Relaxed structures from a DFT study of H at the coincidence interface of Cu(111) with two sheets of 2H-MoS2

They can include metastable forms and reference structures, such as a clean host or a free molecule. Learned potentials proposed many of the starting structures, and made any amorphous part.

A periodic cell (Cu114HMo24S48), relaxed in r2SCAN+rVV10 with the first 31 atoms held:
187
Lattice="-10.0695 4.3602 0 1.2587 -10.9005 0 0 0 24.2559" pbc="T T T"
Cu -2.632 -4.004 0.628
Cu -3.869 -6.248 0.667
Cu -1.297 -6.196 0.668
Cu -5.198 -4.065 0.668
Cu -0.071 -3.953 0.667
Cu -3.957 -1.812 0.667
Cu -1.402 -1.752 0.668
Cu 1.121 -10.512 0.813
Cu -2.593 -8.385 0.753
Cu -0.075 -8.361 0.813
Cu -6.429 -6.229 0.761
Cu -7.684 -4.04 0.813
Cu -8.876 -1.82 0.761
Cu -6.446 -1.847 0.753
Cu -7.65 0.378 0.776
Cu -5.177 0.36 0.776
Cu -2.661 0.397 0.761
Cu -6.398 2.511 0.776
Cu -8.927 2.58 0.753
S -2.632 -4.004 22.599
S -2.005 -9.454 22.706
S -7.037 -7.277 22.706
S -3.888 -6.867 22.655
S -0.783 -6.52 22.654
S -8.926 -4.731 22.714
S -5.735 -4.347 22.654
S -7.665 -1.823 22.706
S -4.483 -1.485 22.655
S -1.378 -1.145 22.654
S -9.595 0.699 22.655
S -6.408 1.083 22.722
Cu -2.61 -6.907 2.738
Cu -3.889 -4.752 2.701
Cu -1.378 -4.731 2.694
Cu -5.157 -2.591 2.736
Cu -2.656 -2.561 2.694
Cu -0.149 -2.547 2.73
Cu -1.367 -9.092 2.81
Cu -7.686 -6.918 2.807
Cu -5.14 -6.917 2.768
Cu -0.107 -6.908 2.784
Cu -6.406 -4.765 2.787
Cu -7.67 -2.579 2.806
Cu -8.942 -0.371 2.758
Cu -6.418 -0.395 2.78
Cu -3.904 -0.393 2.763
Cu -1.404 -0.377 2.784
Cu -7.685 1.811 2.781
Cu -5.14 1.807 2.784
Cu -8.932 -4.747 2.852
Cu -3.886 -7.642 4.81
Cu -1.381 -7.646 4.833
Cu -5.145 -5.479 4.829
Cu -2.642 -5.47 4.804
Cu -0.141 -5.47 4.805
Cu -8.938 -3.302 4.845
Cu -6.407 -3.319 4.822
Cu -3.899 -3.312 4.802
Cu -1.409 -3.304 4.782
Cu -7.686 -1.124 4.806
Cu -5.159 -1.138 4.802
Cu -2.659 -1.136 4.816
Cu -0.148 -1.13 4.814
Cu -8.959 1.062 4.793
Cu -6.42 1.063 4.799
Cu -3.9 1.059 4.815
Cu -7.676 3.244 4.816
Cu -0.135 -9.85 4.858
Cu -7.671 -5.493 4.856
Cu -6.42 -1.886 6.84
Cu -7.695 0.319 6.817
Cu -5.161 0.319 6.828
Cu -8.966 2.499 6.837
Cu -6.414 2.514 6.834
Cu 1.113 -10.601 6.884
Cu -2.643 -8.381 6.867
Cu -0.129 -8.395 6.89
Cu -6.413 -6.232 6.894
Cu -3.898 -6.21 6.91
Cu -1.396 -6.202 6.902
Cu -7.673 -4.062 6.88
Cu -5.156 -4.05 6.915
Cu -2.66 -4.042 6.922
Cu -0.166 -4.033 6.852
Cu -8.95 -1.864 6.852
Cu -3.921 -1.878 6.894
Cu -1.422 -1.874 6.88
Cu -2.668 0.315 6.882
Cu -8.976 -0.408 8.84
Cu -6.429 -0.438 8.809
Cu -7.695 1.773 8.812
Cu -1.397 -9.126 8.908
Cu -7.69 -6.98 8.905
Cu -0.135 -6.935 8.937
Cu -8.943 -4.801 8.905
Cu -7.689 -2.622 8.875
Cu -0.167 -2.591 8.914
Cu -3.948 -0.435 8.925
Cu -1.436 -0.434 8.925
Cu -5.163 1.765 8.861
Cu -5.145 -6.978 8.951
Cu -2.638 -6.948 8.983
Cu -6.414 -4.812 8.963
Cu -3.912 -4.789 9.033
Cu -1.401 -4.757 9.007
Cu -5.196 -2.617 8.98
Cu -2.691 -2.601 9.007
Cu -7.715 -1.191 10.808
Cu -6.421 1.018 10.789
Cu -0.148 -9.872 10.906
Cu -7.718 -5.558 10.945
Cu -8.947 -3.351 10.901
Cu -0.153 -1.122 10.939
Cu -3.931 1.019 10.893
Cu -8.964 1.071 10.865
Cu -7.686 3.169 10.912
Cu -3.881 -7.765 10.998
Cu -1.345 -7.72 10.996
Cu -0.105 -5.491 11.008
Cu -6.501 -3.377 11.001
Cu -5.247 -1.155 10.978
Cu -2.716 -1.104 11.025
Cu -5.192 -5.589 11.06
Cu -2.627 -5.536 11.083
Cu -3.972 -3.337 11.084
Cu -1.399 -3.273 11.056
H -7.692 0.256 11.564
S -3.648 -8.617 13.296
S -0.519 -8.272 13.278
S -8.663 -6.479 13.281
S -5.505 -6.068 13.34
S -7.38 -3.555 13.291
S -1.142 -2.87 13.345
S -9.352 -1.03 13.319
S -6.097 -0.687 13.323
S -2.994 -0.335 13.307
S -8.058 1.932 13.335
S -2.403 -5.723 13.365
S -4.238 -3.215 13.369
Mo -1.961 -9.382 14.872
Mo -6.995 -7.175 14.903
Mo -3.85 -6.829 14.923
Mo -0.714 -6.477 14.909
Mo -8.885 -4.65 14.865
Mo -5.733 -4.281 14.926
Mo -7.625 -1.748 14.874
Mo -4.459 -1.393 14.922
Mo -1.321 -1.025 14.9
Mo -9.516 0.797 14.899
Mo -6.362 1.162 14.871
Mo -2.588 -3.931 14.956
S -3.636 -8.672 16.442
S -0.492 -8.308 16.434
S -8.675 -6.448 16.443
S -7.44 -3.554 16.441
S -9.297 -1.027 16.448
S -6.165 -0.652 16.441
S -8.034 1.892 16.444
S -5.532 -6.103 16.478
S -2.376 -5.764 16.494
S -4.274 -3.195 16.501
S -1.099 -2.826 16.479
S -2.992 -0.281 16.453
S -3.911 -6.928 19.522
S -0.729 -6.564 19.524
S -5.8 -4.369 19.524
S -2.63 -4.003 19.475
S -4.524 -1.432 19.522
S -1.364 -1.076 19.524
S -9.529 0.711 19.522
S -2.006 -9.44 19.552
S -7.047 -7.283 19.552
S -8.925 -4.729 19.566
S -7.652 -1.827 19.552
S -6.407 1.084 19.559
Mo -2.429 -5.816 21.043
Mo -4.302 -3.272 21.043
Mo -1.163 -2.922 21.044
Mo -3.685 -8.722 21.11
Mo -0.539 -8.362 21.115
Mo -8.715 -6.552 21.115
Mo -5.572 -6.181 21.087
Mo -7.452 -3.638 21.115
Mo -9.344 -1.101 21.087
Mo -6.191 -0.731 21.109
Mo -3.046 -0.368 21.088
Mo -8.087 1.802 21.109

A periodic cell (Cu114HMo24S48), relaxed in r2SCAN+rVV10 with the first 31 atoms held:
187
Lattice="-10.0695 4.3602 0 1.2587 -10.9005 0 0 0 24.2559" pbc="T T T"
Cu -2.632 -4.004 0.628
Cu -3.869 -6.248 0.667
Cu -1.297 -6.196 0.668
Cu -5.198 -4.065 0.668
Cu -0.071 -3.953 0.667
Cu -3.957 -1.812 0.667
Cu -1.402 -1.752 0.668
Cu 1.121 -10.512 0.813
Cu -2.593 -8.385 0.753
Cu -0.075 -8.361 0.813
Cu -6.429 -6.229 0.761
Cu -7.684 -4.04 0.813
Cu -8.876 -1.82 0.761
Cu -6.446 -1.847 0.753
Cu -7.65 0.378 0.776
Cu -5.177 0.36 0.776
Cu -2.661 0.397 0.761
Cu -6.398 2.511 0.776
Cu -8.927 2.58 0.753
S -2.632 -4.004 22.599
S -2.005 -9.454 22.706
S -7.037 -7.277 22.706
S -3.888 -6.867 22.655
S -0.783 -6.52 22.654
S -8.926 -4.731 22.714
S -5.735 -4.347 22.654
S -7.665 -1.823 22.706
S -4.483 -1.485 22.655
S -1.378 -1.145 22.654
S -9.595 0.699 22.655
S -6.408 1.083 22.722
Cu -2.61 -6.903 2.736
Cu -3.886 -4.747 2.694
Cu -1.372 -4.726 2.693
Cu -5.154 -2.586 2.735
Cu -2.649 -2.558 2.693
Cu -0.144 -2.54 2.734
Cu -1.365 -9.089 2.81
Cu -7.682 -6.912 2.809
Cu -5.137 -6.914 2.765
Cu -0.104 -6.901 2.786
Cu -6.403 -4.757 2.785
Cu -7.669 -2.572 2.809
Cu -8.938 -0.365 2.763
Cu -6.416 -0.391 2.784
Cu -3.901 -0.389 2.764
Cu -1.398 -0.372 2.785
Cu -7.681 1.814 2.783
Cu -5.137 1.81 2.786
Cu -8.929 -4.738 2.853
Cu -3.884 -7.637 4.81
Cu -1.379 -7.637 4.826
Cu -5.138 -5.468 4.818
Cu -2.636 -5.459 4.793
Cu -0.135 -5.458 4.813
Cu -6.402 -3.303 4.825
Cu -3.889 -3.303 4.792
Cu -1.395 -3.296 4.789
Cu -7.682 -1.115 4.815
Cu -5.153 -1.13 4.805
Cu -2.647 -1.131 4.813
Cu -0.137 -1.118 4.824
Cu -8.951 1.074 4.803
Cu -6.414 1.068 4.803
Cu -3.894 1.062 4.821
Cu -7.669 3.253 4.818
Cu -0.128 -9.839 4.855
Cu -7.665 -5.476 4.852
Cu -8.936 -3.286 4.853
Cu -7.685 0.331 6.831
Cu -5.156 0.323 6.84
Cu -6.412 2.516 6.842
Cu 1.128 -10.574 6.883
Cu -2.638 -8.377 6.863
Cu -0.132 -8.378 6.885
Cu -6.405 -6.21 6.879
Cu -3.888 -6.201 6.891
Cu -1.391 -6.19 6.891
Cu -7.669 -4.032 6.883
Cu -5.147 -4.032 6.895
Cu -2.643 -4.027 6.905
Cu -0.141 -4.019 6.877
Cu -6.415 -1.86 6.858
Cu -3.904 -1.867 6.882
Cu -1.398 -1.861 6.885
Cu -8.945 -1.838 6.875
Cu -2.651 0.318 6.878
Cu -8.948 2.513 6.855
Cu -7.685 1.774 8.85
Cu -1.395 -9.125 8.902
Cu -7.677 -6.951 8.899
Cu -5.138 -6.964 8.922
Cu -0.133 -6.917 8.933
Cu -8.944 -4.76 8.901
Cu -6.411 -4.775 8.939
Cu -7.682 -2.579 8.899
Cu -0.135 -2.57 8.946
Cu -8.945 -0.38 8.901
Cu -6.426 -0.407 8.854
Cu -3.927 -0.423 8.916
Cu -1.405 -0.415 8.927
Cu -5.159 1.771 8.867
Cu -2.633 -6.947 8.963
Cu -3.896 -4.772 8.976
Cu -1.38 -4.741 8.991
Cu -5.18 -2.595 8.96
Cu -2.659 -2.583 8.992
Cu -6.43 1.035 10.84
Cu -0.138 -9.848 10.904
Cu -7.714 -5.522 10.917
Cu -8.933 -3.319 10.91
Cu -7.689 -1.113 10.883
Cu -3.922 1.033 10.896
Cu -8.908 1.093 10.944
Cu -7.68 3.181 10.892
Cu -3.873 -7.762 10.983
Cu -1.329 -7.711 10.981
Cu -5.243 -5.606 11.022
Cu -0.058 -5.46 11.011
Cu -6.5 -3.339 10.99
Cu -5.246 -1.12 10.968
Cu -2.7 -1.085 11.014
Cu -0.138 -1.087 10.963
Cu -2.54 -5.558 11.064
Cu -3.964 -3.256 11.061
Cu -1.364 -3.249 11.054
H -3.917 -4.83 11.508
S -3.656 -8.648 13.275
S -0.53 -8.3 13.27
S -8.687 -6.52 13.259
S -5.53 -6.107 13.329
S -7.399 -3.582 13.272
S -1.16 -2.901 13.339
S -9.358 -1.057 13.299
S -6.141 -0.704 13.278
S -3.011 -0.36 13.3
S -8.079 1.848 13.266
S -2.388 -5.762 13.381
S -4.256 -3.207 13.389
Mo -8.898 -4.683 14.85
Mo -6.381 1.13 14.845
Mo -1.973 -9.411 14.862
Mo -7.012 -7.225 14.865
Mo -3.865 -6.86 14.906
Mo -0.717 -6.51 14.91
Mo -5.751 -4.308 14.91
Mo -7.642 -1.776 14.861
Mo -4.485 -1.404 14.913
Mo -1.337 -1.056 14.889
Mo -9.532 0.761 14.885
Mo -2.602 -3.958 14.951
S -3.657 -8.701 16.423
S -0.5 -8.346 16.428
S -8.678 -6.486 16.42
S -7.455 -3.587 16.427
S -9.304 -1.054 16.443
S -6.19 -0.672 16.427
S -3.008 -0.307 16.445
S -8.047 1.859 16.417
S -5.559 -6.142 16.451
S -2.392 -5.796 16.488
S -4.297 -3.216 16.491
S -1.112 -2.856 16.471
S -3.911 -6.929 19.521
S -0.729 -6.565 19.523
S -5.8 -4.37 19.524
S -2.631 -4.003 19.475
S -4.524 -1.433 19.521
S -1.364 -1.076 19.524
S -9.529 0.711 19.521
S -2.006 -9.44 19.552
S -7.047 -7.284 19.552
S -8.924 -4.731 19.565
S -7.652 -1.827 19.551
S -6.408 1.084 19.558
Mo -2.429 -5.816 21.043
Mo -4.302 -3.273 21.043
Mo -1.163 -2.922 21.044
Mo -3.686 -8.723 21.109
Mo -0.538 -8.362 21.114
Mo -8.715 -6.553 21.115
Mo -5.572 -6.182 21.087
Mo -7.452 -3.638 21.115
Mo -9.344 -1.102 21.087
Mo -6.191 -0.731 21.109
Mo -3.047 -0.368 21.087
Mo -8.087 1.802 21.109

A periodic cell (Cu114HMo24S48), relaxed in r2SCAN+rVV10 with the first 31 atoms held:
187
Lattice="-10.0695 4.3602 0 1.2587 -10.9005 0 0 0 24.2559" pbc="T T T"
Cu -2.632 -4.004 0.628
Cu -3.869 -6.248 0.667
Cu -1.297 -6.196 0.668
Cu -5.198 -4.065 0.668
Cu -0.071 -3.953 0.667
Cu -3.957 -1.812 0.667
Cu -1.402 -1.752 0.668
Cu 1.121 -10.512 0.813
Cu -2.593 -8.385 0.753
Cu -0.075 -8.361 0.813
Cu -6.429 -6.229 0.761
Cu -7.684 -4.04 0.813
Cu -8.876 -1.82 0.761
Cu -6.446 -1.847 0.753
Cu -7.65 0.378 0.776
Cu -5.177 0.36 0.776
Cu -2.661 0.397 0.761
Cu -6.398 2.511 0.776
Cu -8.927 2.58 0.753
S -2.632 -4.004 22.599
S -2.005 -9.454 22.706
S -7.037 -7.277 22.706
S -3.888 -6.867 22.655
S -0.783 -6.52 22.654
S -8.926 -4.731 22.714
S -5.735 -4.347 22.654
S -7.665 -1.823 22.706
S -4.483 -1.485 22.655
S -1.378 -1.145 22.654
S -9.595 0.699 22.655
S -6.408 1.083 22.722
Cu -2.61 -6.898 2.735
Cu -3.883 -4.741 2.695
Cu -1.37 -4.72 2.695
Cu -5.15 -2.578 2.735
Cu -2.645 -2.554 2.695
Cu -0.139 -2.538 2.734
Cu -1.364 -9.083 2.807
Cu -7.68 -6.906 2.806
Cu -5.136 -6.908 2.765
Cu -0.103 -6.895 2.783
Cu -6.401 -4.75 2.783
Cu -8.926 -4.731 2.848
Cu -7.665 -2.565 2.807
Cu -8.936 -0.361 2.765
Cu -6.411 -0.385 2.786
Cu -3.896 -0.385 2.765
Cu -1.395 -0.368 2.782
Cu -7.679 1.819 2.786
Cu -5.137 1.815 2.786
Cu -0.123 -9.828 4.846
Cu -3.884 -7.625 4.81
Cu -1.378 -7.623 4.82
Cu -7.66 -5.463 4.846
Cu -5.134 -5.455 4.815
Cu -2.634 -5.448 4.794
Cu -0.13 -5.449 4.813
Cu -8.93 -3.273 4.846
Cu -6.393 -3.288 4.82
Cu -3.882 -3.288 4.795
Cu -1.387 -3.288 4.794
Cu -7.672 -1.103 4.816
Cu -5.142 -1.116 4.81
Cu -2.637 -1.12 4.813
Cu -0.131 -1.113 4.819
Cu -8.945 1.078 4.809
Cu -6.41 1.079 4.81
Cu -3.889 1.077 4.816
Cu -7.668 3.264 4.816
Cu -7.676 0.341 6.844
Cu -5.145 0.347 6.845
Cu -6.415 2.537 6.845
Cu 1.133 -10.57 6.863
Cu -2.638 -8.354 6.857
Cu -0.13 -8.356 6.863
Cu -6.399 -6.193 6.872
Cu -3.887 -6.177 6.892
Cu -1.39 -6.17 6.891
Cu -7.651 -4.009 6.864
Cu -5.129 -4.01 6.892
Cu -2.636 -4.011 6.914
Cu -0.134 -4.012 6.89
Cu -1.388 -1.853 6.889
Cu -8.934 -1.82 6.871
Cu -6.395 -1.839 6.857
Cu -3.886 -1.845 6.891
Cu -2.644 0.338 6.871
Cu -8.943 2.518 6.856
Cu -8.93 -4.742 8.834
Cu -1.394 -9.09 8.885
Cu -7.674 -6.941 8.884
Cu -5.134 -6.929 8.924
Cu -0.132 -6.892 8.918
Cu -6.381 -4.746 8.92
Cu -7.654 -2.554 8.884
Cu -8.936 -0.36 8.921
Cu -6.406 -0.383 8.863
Cu -3.912 -0.395 8.923
Cu -1.398 -0.407 8.917
Cu -7.677 1.792 8.862
Cu -5.157 1.806 8.864
Cu -2.632 -6.913 8.966
Cu -3.882 -4.749 9.011
Cu -1.379 -4.724 9.01
Cu -5.15 -2.57 8.966
Cu -2.651 -2.568 9.01
Cu -0.13 -2.561 8.963
Cu -6.415 1.071 10.846
Cu -0.158 -9.832 10.856
Cu -7.652 -5.502 10.86
Cu -8.916 -3.254 10.857
Cu -7.669 -1.087 10.888
Cu -3.918 1.066 10.889
Cu -7.658 3.235 10.888
Cu -3.87 -7.716 10.979
Cu -1.346 -7.664 10.979
Cu -5.159 -5.539 11.026
Cu -0.059 -5.437 11.025
Cu -6.444 -3.31 10.981
Cu -5.227 -1.098 10.979
Cu -2.696 -1.069 11.025
Cu -0.124 -1.073 10.976
Cu -8.888 1.127 10.975
Cu -2.603 -5.499 11.076
Cu -3.941 -3.302 11.076
Cu -1.369 -3.242 11.075
H -8.931 -4.74 11.56
S -3.681 -8.698 13.284
S -0.572 -8.34 13.32
S -5.551 -6.147 13.318
S -7.415 -3.624 13.319
S -9.387 -1.103 13.316
S -6.171 -0.752 13.283
S -3.027 -0.408 13.317
S -8.112 1.793 13.283
S -9.978 4.306 13.32
S -2.437 -5.792 13.362
S -4.276 -3.283 13.362
S -1.184 -2.944 13.361
Mo -2.007 -9.46 14.882
Mo -7.032 -7.278 14.882
Mo -3.895 -6.904 14.909
Mo -0.757 -6.548 14.921
Mo -8.925 -4.732 14.875
Mo -5.771 -4.358 14.921
Mo -7.667 -1.82 14.881
Mo -4.511 -1.463 14.908
Mo -1.368 -1.111 14.921
Mo -9.559 0.71 14.907
Mo -6.408 1.081 14.855
Mo -2.632 -4.006 14.958
S -3.689 -8.744 16.434
S -0.533 -8.385 16.446
S -8.699 -6.538 16.445
S -7.474 -3.633 16.445
S -6.206 -0.721 16.434
S -8.069 1.808 16.433
S -5.579 -6.189 16.461
S -2.429 -5.84 16.494
S -4.322 -3.263 16.494
S -1.143 -2.913 16.493
S -9.337 -1.105 16.459
S -3.049 -0.362 16.46
S -3.912 -6.93 19.522
S -0.73 -6.566 19.524
S -5.801 -4.372 19.524
S -2.632 -4.005 19.476
S -4.525 -1.435 19.521
S -1.365 -1.077 19.524
S -9.529 0.709 19.521
S -2.007 -9.441 19.552
S -7.047 -7.286 19.552
S -8.925 -4.732 19.566
S -7.653 -1.829 19.552
S -6.408 1.082 19.558
Mo -2.429 -5.818 21.043
Mo -4.303 -3.274 21.043
Mo -1.163 -2.923 21.043
Mo -3.687 -8.724 21.109
Mo -0.54 -8.362 21.115
Mo -8.715 -6.555 21.115
Mo -5.573 -6.183 21.088
Mo -7.452 -3.638 21.115
Mo -9.345 -1.103 21.087
Mo -6.192 -0.732 21.109
Mo -3.048 -0.369 21.087
Mo -8.087 1.801 21.109

A periodic cell (Cu114HMo24S48), relaxed in r2SCAN+rVV10 with the first 31 atoms held:
187
Lattice="-10.0695 4.3602 0 1.2587 -10.9005 0 0 0 24.2559" pbc="T T T"
Cu -2.632 -4.004 0.628
Cu -3.869 -6.248 0.667
Cu -1.297 -6.196 0.668
Cu -5.198 -4.065 0.668
Cu -0.071 -3.953 0.667
Cu -3.957 -1.812 0.667
Cu -1.402 -1.752 0.668
Cu 1.121 -10.512 0.813
Cu -2.593 -8.385 0.753
Cu -0.075 -8.361 0.813
Cu -6.429 -6.229 0.761
Cu -7.684 -4.04 0.813
Cu -8.876 -1.82 0.761
Cu -6.446 -1.847 0.753
Cu -7.65 0.378 0.776
Cu -5.177 0.36 0.776
Cu -2.661 0.397 0.761
Cu -6.398 2.511 0.776
Cu -8.927 2.58 0.753
S -2.632 -4.004 22.599
S -2.005 -9.454 22.706
S -7.037 -7.277 22.706
S -3.888 -6.867 22.655
S -0.783 -6.52 22.654
S -8.926 -4.731 22.714
S -5.735 -4.347 22.654
S -7.665 -1.823 22.706
S -4.483 -1.485 22.655
S -1.378 -1.145 22.654
S -9.595 0.699 22.655
S -6.408 1.083 22.722
Cu -2.606 -6.898 2.735
Cu -3.884 -4.742 2.693
Cu -1.369 -4.719 2.693
Cu -5.152 -2.581 2.735
Cu -2.646 -2.553 2.693
Cu -0.141 -2.534 2.734
Cu -1.364 -9.084 2.81
Cu -7.679 -6.905 2.81
Cu -5.136 -6.909 2.765
Cu -0.102 -6.896 2.786
Cu -6.402 -4.751 2.786
Cu -7.667 -2.564 2.81
Cu -8.936 -0.36 2.764
Cu -6.413 -0.386 2.784
Cu -3.897 -0.385 2.765
Cu -1.396 -0.366 2.786
Cu -7.678 1.821 2.784
Cu -5.136 1.813 2.784
Cu -8.926 -4.731 2.855
Cu -3.879 -7.629 4.805
Cu -1.373 -7.627 4.825
Cu -5.133 -5.457 4.815
Cu -2.63 -5.448 4.789
Cu -0.129 -5.447 4.813
Cu -6.4 -3.291 4.825
Cu -3.884 -3.292 4.79
Cu -1.389 -3.284 4.789
Cu -7.676 -1.1 4.821
Cu -5.149 -1.12 4.804
Cu -2.641 -1.12 4.814
Cu -0.13 -1.106 4.824
Cu -8.946 1.086 4.803
Cu -6.411 1.08 4.807
Cu -3.89 1.073 4.822
Cu -7.665 3.265 4.821
Cu -0.124 -9.828 4.857
Cu -7.66 -5.464 4.857
Cu -8.929 -3.272 4.857
Cu -5.152 0.338 6.841
Cu -7.681 0.354 6.84
Cu -6.402 2.536 6.842
Cu 1.132 -10.559 6.888
Cu -2.628 -8.362 6.862
Cu -0.121 -8.362 6.889
Cu -6.395 -6.192 6.882
Cu -3.878 -6.185 6.879
Cu -1.382 -6.177 6.885
Cu -7.661 -4.015 6.889
Cu -5.14 -4.014 6.886
Cu -2.637 -4.011 6.906
Cu -0.132 -4.001 6.876
Cu -8.938 -1.817 6.881
Cu -6.408 -1.843 6.862
Cu -3.898 -1.849 6.877
Cu -1.387 -1.843 6.884
Cu -2.645 0.333 6.881
Cu -8.941 2.531 6.86
Cu -1.382 -9.108 8.904
Cu -7.664 -6.922 8.903
Cu -5.123 -6.934 8.922
Cu -0.124 -6.898 8.939
Cu -6.391 -4.75 8.941
Cu -8.931 -4.742 8.91
Cu -7.677 -2.555 8.904
Cu -6.425 -0.384 8.859
Cu -3.923 -0.402 8.92
Cu -1.397 -0.397 8.938
Cu -8.937 -0.348 8.919
Cu -7.669 1.809 8.858
Cu -5.147 1.791 8.86
Cu -2.622 -6.926 8.956
Cu -3.895 -4.758 8.973
Cu -1.365 -4.73 8.97
Cu -5.167 -2.572 8.956
Cu -2.654 -2.553 8.971
Cu -0.124 -2.546 8.953
Cu -6.415 1.071 10.838
Cu -0.126 -9.815 10.916
Cu -7.684 -5.483 10.918
Cu -8.917 -3.291 10.916
Cu -7.672 -1.082 10.895
Cu -3.92 1.061 10.896
Cu -7.651 3.235 10.897
Cu -3.867 -7.724 10.972
Cu -1.324 -7.689 10.979
Cu -5.177 -5.548 11.019
Cu -0.042 -5.446 11.016
Cu -6.478 -3.316 10.981
Cu -1.309 -3.197 11.05
Cu -5.236 -1.096 10.97
Cu -2.697 -1.05 11.016
Cu -0.113 -1.042 10.976
Cu -8.882 1.135 10.967
Cu -2.594 -5.573 11.052
Cu -4.01 -3.269 11.052
H -2.64 -4.014 11.493
S -3.682 -8.693 13.273
S -0.557 -8.344 13.268
S -8.718 -6.569 13.266
S -5.544 -6.14 13.306
S -7.432 -3.625 13.269
S -9.391 -1.093 13.304
S -6.172 -0.746 13.272
S -3.031 -0.407 13.303
S -8.112 1.799 13.27
S -2.435 -5.805 13.375
S -4.294 -3.27 13.374
S -1.17 -2.928 13.371
Mo -6.408 1.087 14.844
Mo -2.001 -9.454 14.861
Mo -7.035 -7.266 14.86
Mo -3.896 -6.904 14.905
Mo -0.75 -6.552 14.907
Mo -8.926 -4.726 14.851
Mo -5.783 -4.354 14.908
Mo -2.633 -4 14.947
Mo -7.671 -1.819 14.861
Mo -4.515 -1.453 14.904
Mo -1.364 -1.094 14.905
Mo -9.555 0.718 14.902
S -3.684 -8.745 16.422
S -0.529 -8.386 16.426
S -8.697 -6.525 16.424
S -5.586 -6.184 16.448
S -7.483 -3.628 16.426
S -9.334 -1.104 16.447
S -6.215 -0.716 16.422
S -3.046 -0.351 16.447
S -8.068 1.822 16.421
S -2.424 -5.838 16.484
S -4.328 -3.26 16.484
S -1.144 -2.9 16.482
S -3.912 -6.93 19.521
S -0.73 -6.566 19.523
S -5.801 -4.372 19.523
S -2.632 -4.005 19.475
S -4.525 -1.434 19.521
S -1.365 -1.077 19.523
S -9.529 0.709 19.521
S -2.007 -9.441 19.551
S -7.048 -7.286 19.552
S -8.926 -4.732 19.565
S -7.653 -1.829 19.551
S -6.408 1.082 19.558
Mo -2.429 -5.818 21.043
Mo -4.303 -3.274 21.043
Mo -1.163 -2.923 21.043
Mo -3.686 -8.724 21.108
Mo -0.539 -8.362 21.114
Mo -8.716 -6.554 21.114
Mo -5.573 -6.183 21.087
Mo -7.452 -3.639 21.114
Mo -9.345 -1.103 21.087
Mo -6.191 -0.732 21.108
Mo -3.048 -0.369 21.087
Mo -8.088 1.801 21.109
